According to r2SCAN+rVV10, rhombohedral IrFrCl₆ [R3̄m] has a m(Ir) of 0.90 μB and a m(Cl) of 0.11 μB.
At the DFT (r2SCAN) level, tetragonal Co₂FeTa₂Ti₅ [P4/mbm] shows a m(Ta) of 0.03 μB, a m(Fe) of 1.20 μB and a m(Co) of 0.06 μB.
At the DFT (r2SCAN) level, tetragonal PtRhNiCo [I4̄m2] shows a m(Co) of 2.29 μB, a m(Ni) of 0.98 μB, a m(Rh) of 0.95 μB and a m(Pt) of 0.47 μB.
At the DFT (r2SCAN) level, rhombohedral Mn₃Cu₃Se₈ [R3̄m] shows a m(Mn) of 3.55 μB.